Crystal  Symmetry  Case  Functional  Result
cadmium germanium diarsenide  Ama2  -  DFT (PBEsol)  mean atomic volume 25.4 A^3/atom
Zr₂MoGe₂  P4/mbm  -  DFT (PBEsol)  polycrystalline Poisson's ratio ν (Hill average) 0.257
D019 MoCo₃  -  +1% biaxial strain in the (0001) plane, other dimensions held  PBEsol+SOC  net spin moment 0.21 Bohr magnetons per atom
NaC₉H₇O₇  P1̄  -  HSE06 hybrid DFT  calculated lowest direct bandgap 4.473 eV